Calculations on C7H3AgN2O6 (P21/c) with r²SCAN+rVV10 yield a bulk modulus B of 25 GPa.
With DFT (r2SCAN), we obtain for rubidium phosphate (#62) a bulk modulus B of 38 GPa.
Calculations on α-BaP2Zn2 with DFT (r2SCAN) yield a bulk modulus B of 67 GPa.
With r²SCAN+rVV10, we obtain for BaGeS4Sr (#11) a bulk modulus B of 38 GPa.
Calculations on ordered Ba0.5Ca0.5F2 (#123) with DFT (r2SCAN) yield a bulk modulus B of 72 GPa.
Calculations on SrCuGe3 (I4mm) with DFT (r2SCAN) yield a bulk modulus B of 72 GPa.
Calculations on AuCdEu (#62) with DFT (r2SCAN) yield a bulk modulus B of 58 GPa.
Calculations on MnSO3·3H2O (#19) with r²SCAN+U+rVV10 yield a bulk modulus B of 48 GPa.
Calculations on Sr2AgAu3Ga4 (P-4m2) with DFT (r2SCAN) yield a bulk modulus B of 75 GPa.
Calculations on Y2HfN3 (P-3m1) with DFT (r2SCAN) yield a bulk modulus B of 205 GPa.
With r²SCAN+U, we obtain for CoO24P6Ti4 (#148) a bulk modulus B of 119 GPa.
Calculations on Al4FeIr3 (#123) with DFT (r2SCAN) yield a bulk modulus B of 240 GPa.